DFT results

TaGa (P4/mmm)
functional: r2SCAN
mass per unit volume: 12.78 g cm⁻³
E$_{compound}$ − E$_{competing}$ phases: 169 meV/atom
E$_{coh}$ per atom: 5.55 eV atom⁻¹
DOS at the Fermi level: 0.40 per eV per atom

Ta3Al2C (P4132), (110) surface
functional: r2SCAN
vacuum work function: 4.23 eV